Simulation summary

gas-phase formation of Ga(C2H5)3 and Zn(C2H5)F from Ga(C2H5)2F and Zn(C2H5)2 via ligand exchange by collision-limit rate theory on r²SCAN-D4//ωB97X-D3(BJ) (remark: not checked against measurements; no saddle was found, and the real rate may be far lower) → log10 of the upper-bound bimolecular rate constant in cm³/(molecule·s) at 100 °C (high-pressure limit) -12.3, log10 of the upper-bound bimolecular rate constant in cm³/(molecule·s) at 200 °C (high-pressure limit) -11.7, log10 of the upper-bound bimolecular rate constant in cm³/(molecule·s) at 300 °C (high-pressure limit) -11.4, log10 of the upper-bound bimolecular rate constant in cm³/(molecule·s) at 400 °C (high-pressure limit) -11.2
gas-phase oxidative addition Ru(cymene) + Si2H6 → Ru(cymene)(SiH3)2, cymene: p-cymene by collision theory for hard spheres 5 Å across (remark: not checked against measurements; no saddle was found, and the real rate may be far lower; one step's saddle wasn't found in DFT; may be far slower at low pressure) → log10 of the upper-bound bimolecular rate constant in cm³/(molecule·s) at 100 °C (high-pressure limit) -9.5, log10 of the upper-bound bimolecular rate constant in cm³/(molecule·s) at 200 °C (high-pressure limit) -9.5, log10 of the upper-bound bimolecular rate constant in cm³/(molecule·s) at 300 °C (high-pressure limit) -9.4, log10 of the upper-bound bimolecular rate constant in cm³/(molecule·s) at 400 °C (high-pressure limit) -9.4
the gas-phase oxidative addition Ru(acac)2(CO) + SiH2Cl2 → RuH(SiHCl2)(acac)2(CO), acac: acetylacetonate by collision-limit rate theory on r²SCAN-D4//ωB97X-D3(BJ) (remark: the same calculation in ωB97M-V missed its lab check on rates; no saddle was found, and the real rate may be far lower; may be far slower at low pressure; a second search found a slower path, over a saddle; the bond is only partly broken in the product) → log10 of the upper-bound bimolecular rate constant in cm³/(molecule·s) at 100 °C (high-pressure limit) -9.6, log10 of the upper-bound bimolecular rate constant in cm³/(molecule·s) at 200 °C (high-pressure limit) -9.5, log10 of the upper-bound bimolecular rate constant in cm³/(molecule·s) at 300 °C (high-pressure limit) -9.5, log10 of the upper-bound bimolecular rate constant in cm³/(molecule·s) at 400 °C (high-pressure limit) -9.5
gas-phase formation of Sc(CH3)Br2 and In(CH3)2Br from ScBr3 and In(CH3)3 via ligand exchange by collision-limit rate theory on PW6B95-D3(BJ)//ωB97X-D3(BJ) (remark: not checked against measurements; no saddle was found, and the real rate may be far lower; the pair may be trapped as a complex) → log10 of the upper-bound bimolecular rate constant in cm³/(molecule·s) at 100 °C (high-pressure limit) -14.1, log10 of the upper-bound bimolecular rate constant in cm³/(molecule·s) at 200 °C (high-pressure limit) -12.9, log10 of the upper-bound bimolecular rate constant in cm³/(molecule·s) at 300 °C (high-pressure limit) -12.2, log10 of the upper-bound bimolecular rate constant in cm³/(molecule·s) at 400 °C (high-pressure limit) -11.6
the gas-phase insertion RuCl4 + SiH2 → Ru(SiH2Cl)Cl3 by collision theory for hard spheres 5 Å across (remark: not checked against measurements; no saddle was found, and the real rate may be far lower; one step's saddle wasn't found in DFT; needs a change of spin, so may be far slower; may be far slower at low pressure) → upper limit on log10 of the high-pressure limiting rate coefficient in cm³ molecule⁻¹ s⁻¹ for the triplet channel at 100 °C -9.4, upper limit on log10 of the high-pressure limiting rate coefficient in cm³ molecule⁻¹ s⁻¹ for the triplet channel at 200 °C -9.3, upper limit on log10 of the high-pressure limiting rate coefficient in cm³ molecule⁻¹ s⁻¹ for the triplet channel at 300 °C -9.3, upper limit on log10 of the high-pressure limiting rate coefficient in cm³ molecule⁻¹ s⁻¹ for the triplet channel at 400 °C -9.2
reaction of MoH3Cl2 with H2 to form MoH4Cl and HCl in the gas phase by collision-limit rate theory on PBE0-D3(BJ)//ωB97X-D3(BJ) (remark: the same calculation in ωB97M-V missed its lab check on rates; no saddle was found, and the real rate may be far lower) → log10 of the upper-bound bimolecular rate constant in cm³/(molecule·s) at 100 °C (high-pressure limit) -27.9, log10 of the upper-bound bimolecular rate constant in cm³/(molecule·s) at 200 °C (high-pressure limit) -23.7, log10 of the upper-bound bimolecular rate constant in cm³/(molecule·s) at 300 °C (high-pressure limit) -20.9, log10 of the upper-bound bimolecular rate constant in cm³/(molecule·s) at 400 °C (high-pressure limit) -19.0
gas-phase ligand exchange MoOCl3 + Al(N(CH3)2)3 → MoO(N(CH3)2)Cl2 + Al(N(CH3)2)2Cl by collision theory for hard spheres 5 Å across (remark: not checked against measurements; no saddle was found, and the real rate may be far lower; the pair may be trapped as a complex) → log10 of the upper-bound bimolecular rate constant in cm³/(molecule·s) at 100 °C (high-pressure limit) -9.6, log10 of the upper-bound bimolecular rate constant in cm³/(molecule·s) at 200 °C (high-pressure limit) -9.6, log10 of the upper-bound bimolecular rate constant in cm³/(molecule·s) at 300 °C (high-pressure limit) -9.5, log10 of the upper-bound bimolecular rate constant in cm³/(molecule·s) at 400 °C (high-pressure limit) -9.5
gas-phase formation of ScBr2Cl and TiBrCl3 from ScBr3 and TiCl4 via ligand exchange by collision theory for hard spheres 5 Å across (remark: not checked against measurements; no saddle was found, and the real rate may be far lower) → log10 of the upper-bound bimolecular rate constant in cm³/(molecule·s) at 100 °C (high-pressure limit) -9.7, log10 of the upper-bound bimolecular rate constant in cm³/(molecule·s) at 200 °C (high-pressure limit) -9.7, log10 of the upper-bound bimolecular rate constant in cm³/(molecule·s) at 300 °C (high-pressure limit) -9.6, log10 of the upper-bound bimolecular rate constant in cm³/(molecule·s) at 400 °C (high-pressure limit) -9.6
the gas-phase ligand exchange WH(CH3)5 + BH3 → WH2(CH3)4 + BH2CH3 by collision theory for hard spheres 5 Å across (remark: not checked against measurements; no saddle was found, and the real rate may be far lower) → log10 of the upper-bound bimolecular rate constant in cm³/(molecule·s) at 100 °C (high-pressure limit) -9.2, log10 of the upper-bound bimolecular rate constant in cm³/(molecule·s) at 200 °C (high-pressure limit) -9.2, log10 of the upper-bound bimolecular rate constant in cm³/(molecule·s) at 300 °C (high-pressure limit) -9.1, log10 of the upper-bound bimolecular rate constant in cm³/(molecule·s) at 400 °C (high-pressure limit) -9.1
gas-phase formation of TaH4Cl and BH2Cl from TaH3Cl2 and BH3 via ligand exchange by collision-limit rate theory on r²SCAN-D4//ωB97X-D3(BJ) (remark: not checked against measurements; no saddle was found, and the real rate may be far lower; the pair may be trapped as a complex) → log10 of the upper-bound bimolecular rate constant in cm³/(molecule·s) at 100 °C (high-pressure limit) -24.1, log10 of the upper-bound bimolecular rate constant in cm³/(molecule·s) at 200 °C (high-pressure limit) -20.7, log10 of the upper-bound bimolecular rate constant in cm³/(molecule·s) at 300 °C (high-pressure limit) -18.5, log10 of the upper-bound bimolecular rate constant in cm³/(molecule·s) at 400 °C (high-pressure limit) -16.9
the gas-phase abstraction TiCl4 + GeH3 → TiCl3 + GeH3Cl by collision-limit rate theory on PBE0-D3(BJ)//ωB97X-D3(BJ) (remark: not checked against measurements; no saddle was found, and the real rate may be far lower) → log10 of the upper-bound bimolecular rate constant in cm³/(molecule·s) at 100 °C (high-pressure limit) -9.5, log10 of the upper-bound bimolecular rate constant in cm³/(molecule·s) at 200 °C (high-pressure limit) -9.5, log10 of the upper-bound bimolecular rate constant in cm³/(molecule·s) at 300 °C (high-pressure limit) -9.4, log10 of the upper-bound bimolecular rate constant in cm³/(molecule·s) at 400 °C (high-pressure limit) -9.4
vapor-phase conversion of HfF4 to Hf((CH3)3CNH)F3 by protonolysis with (CH3)3CNH2 (byproduct HF) by collision-limit rate theory on PW6B95-D3(BJ)//ωB97X-D3(BJ) (remark: the same calculation in ωB97M-V missed its lab check on rates; no saddle was found, and the real rate may be far lower) → log10 of the upper-bound bimolecular rate constant in cm³/(molecule·s) at 100 °C (high-pressure limit) -23.3, log10 of the upper-bound bimolecular rate constant in cm³/(molecule·s) at 200 °C (high-pressure limit) -20.6, log10 of the upper-bound bimolecular rate constant in cm³/(molecule·s) at 300 °C (high-pressure limit) -18.8, log10 of the upper-bound bimolecular rate constant in cm³/(molecule·s) at 400 °C (high-pressure limit) -17.5
gas-phase formation of TiH4 and SiH3Br from TiH3Br and SiH4 via ligand exchange by collision-limit rate theory on r²SCAN-D4//ωB97X-D3(BJ) (remark: not checked against measurements; no saddle was found, and the real rate may be far lower) → log10 of the upper-bound bimolecular rate constant in cm³/(molecule·s) at 100 °C (high-pressure limit) -28.8, log10 of the upper-bound bimolecular rate constant in cm³/(molecule·s) at 200 °C (high-pressure limit) -24.6, log10 of the upper-bound bimolecular rate constant in cm³/(molecule·s) at 300 °C (high-pressure limit) -21.9, log10 of the upper-bound bimolecular rate constant in cm³/(molecule·s) at 400 °C (high-pressure limit) -20.0